Computed values

PBEsol+D3 gives neutral Al on the Ga site (Al_Ga) in CuAu-ordered AlGaAs2 in P-4m2 (64-atom supercell, referenced to the pure elements) (remark: doubtful: it includes the strain energy of another functional's geometry) a defect formation energy of -0.24 eV.

PBEsol gives a (10-10) slab of MgTe (magnesium telluride) in P6_3mc (11.8-Å-thick slab) a mean nearest-neighbor separation of 2.727 Å, a slab thickness between the outermost nuclei of 11.19 Å and a smallest interatomic separation of 2.629 Å.

PBE gives ZrHf5C5N in Cm a density of states N(E) averaged over approximately E_F ± 0.4 eV of 0.152 states/eV per atom and an energy of mixing ΔE_mix (reference states: ZrHf5N6 and ZrHf5C6, both in space group C2/m) of -37.95 meV per atom.

PBEsol gives lithium bismuth barium nitride (LiBiBa6N2) in P-6m2 a ΔE_f of -0.56 eV atom⁻¹.

PBE gives Si incorporated on the As sublattice (Si_As) (site 1 of 2) in barium strontium palladium arsenide (BaSrPd4As4) in C2/m (1 out of 12) a lattice constant a of 11.30 Å, a cell length b of 4.485 Å, a cell parameter along the c axis of 8.985 Å, a ⟨d_NN⟩ (dopant site, 5-fold coordination) of 2.448 Å and a relative change in volume per atom of -0.671 %.

PBE gives a (010) slab of Ta2O5 (tantalum pentoxide) in Cmmm (19.5-Å-thick slab) an E_vac − E_CBM of 4.59 eV. In the lab, Ta2O5 (phase not stated) shows an electron affinity of 3.3 eV.

r2SCAN+D3(BJ)-ATM predicts that neutral In on the Se site (In_Se) (site 3 of 3) in In3GaSe3S in P3m1 (32-atom simulation cell) has a computed widest gap in the density of states around E_F of 0.389 eV and a computed highest occupied to lowest unoccupied eigenvalue gap of 0.000 eV.

PET-MAD-S 1.6 (machine-learned potential) predicts that the (100) surface of NbP2 in C2/m (3.9 Å film) has a surface formation energy of 2.14 J/m2.

rSCAN predicts that the (100) surface of TiPdSi2 in Pmn21 (7.8 Å film) has a density of states N(E) averaged over approximately E_F ± 0.2 eV of 0.504 states/eV per atom.

PET-OMAD-S (machine-learned potential) predicts that a freestanding sheet of 2H-WSSe in P6_3mc (1-layer slab) (remark: doubtful: it includes the strain energy of another functional's geometry) has a ΔE_f of -0.73 eV atom⁻¹.

PBEsol+D3 predicts that beta-gallium oxide (100) in C2/m (6.0-Å-thick slab) (remark: doubtful: it includes the strain energy of another functional's geometry) has a surface formation energy of 0.81 J/m2.

rev-vdW-DF2 gives a sheet of SnBiSbTe4 in R3m (2 layers) (remark: doubtful) an E_vac − E_VBM of 5.09 eV.